compound & symmetry & system & functional & remark & result \\
\hline
ZrNi$_4$Ga & #216 & Pb at the Ga position, substitution level 1/4 & optB88-vdW & doubtful: it includes the strain energy of another functional's geometry & substitution energy 1.4 eV \\
NaLaHf$_2$O$_6$ & #44 & Nb at the Hf position, substitution level 1/8 & DFT (r2SCAN) & doubtful & substitution energy 3.2 eV \\
Pd8AuIn2 & C2/m & (110) surface, 7.7 Å film & HISS & - & work function 4.7 eV \\
AlTiSiN & P63mc & (11-20) surface, 4.2 Å film & DFT (r2SCAN) & doubtful: a label or description may not fit the structure that was computed & distance between the film's outermost nuclei 3.397 Å \\
MgZn3Si2O8 & C2 & neutral Si vacancy, 28-atom cell, from the pure elements & DFT (r2SCAN) & - & formation energy 14.6 eV \\
Na2PdNiO4 & P2/m & Cu substituting for Pd, 25% Cu & DFT (r2SCAN) & doubtful: two programs disagree under PBEsol & density of states within about 0.4 eV of the Fermi level 0.186 states/eV per atom; net spin moment of the cell 8.985 μB \\
Ca$_2$CuF$_8$ & #12 & (100) face, slab thickness = 8.9 Å & GAM & - & ionization energy 7.3 eV \\
Co3Pt2Ni3 & P-4m2 & neutral Pt-on-Ni antisite (next to 4 Co, 4 Ni and 4 Pt), 32-atom cell & DFT (r2SCAN) & - & mean outward shift of the defect site's first shell of neighbours 0.044 Å; largest shift of a host atom 0.059 Å \\
Zr$_4$N & - & thin film exposing the (110) face, approximately 11 Å thick, with Hf on the outermost Zr sites & DFT (r2SCAN) & - & calculated band gap 0.0 eV \\
CsKNiCl$_5$ & #44 & - & DFT (r2SCAN) & - & magnetic moment 0.1 μB per atom \\
Mg2ZrO4 & C2/m & - & hybrid DFT (HSE06) & - & calculated band gap 5.6 eV \\
B$_2$NP & #115 & (100) face, slab thickness = 4.3 Å & DFT (PBEsol) & doubtful & work function 5.7 eV \\
La$_5$RuSn$_2$ & - & thin film exposing the (010) face, ca. 12 Å thick, in the ordered crystal's own setting, outermost La sites occupied by Y & DFT (PBEsol) & - & work function 3.2 eV \\
Pt$_5$CdP & #123 & Ga at the Cd position, substitution level 1/4 & r2SCAN+D3(BJ)-ATM & - & density of states within about 0.4 eV of the Fermi level 0.352 states/eV per atom \\
ZrNi$_2$Si$_2$ & #139 & Zn at the Si position, substitution level 1/10 & vdW-DF & doubtful: it includes the strain energy of another functional's geometry & substitution energy 1.3 eV \\
WMoGe2 & P-6m2 & (11-20) surface, 6.3 Å film & DFT (r2SCAN) & - & density of states within about 0.2 eV of the Fermi level 0.584 states/eV per atom \\
Ca2NbN3 & C2/c & (001) surface, 5.3 Å film & DFT (PBEsol) & - & calculated band gap 1.8 eV \\
Nb₂WCrC₂ & P4mm, No. 99 & (110) facet, 8.9 Å film & hybrid DFT (HSE06) & - & density of states within about 0.2 eV of the Fermi level 0.388 states/eV per atom \\
Zn$_2$Si$_2$PAs$_3$ & #5 & Ge at the P position, substitution level 1/4 & DFT (r2SCAN) & - & substitution energy 1.7 eV \\
Cu$_2$HfS$_2$Se & #12 & (001) face, slab thickness = 13.3 Å & DFT (r2SCAN) & - & surface energy 0.4 J/m² \\
Mg$_{14}$AgIn & #123 & neutral Mg vacancy defect (site 3 of 5), 32-atom supercell & DFT (r2SCAN) & - & density of states within about 0.4 eV of the Fermi level 0.408 states/eV per atom \\
ZrTiSn & #129 & (101) face, slab thickness = 10.6 Å & HSE12 & - & work function 2.7 eV \\
GeTe2 & I-42d & (110) surface, 8.3 Å film & DFT-LDA & - & ionization energy 4.5 eV \\
FeCo2Ni4 & R3m & (11-20) surface, 6.1 Å film & DFT (r2SCAN) & - & density of states within about 0.2 eV of the Fermi level 0.903 states/eV per atom; spin polarisation near the Fermi level -65.32 %; largest spin moment on one atom 3.259 μB \\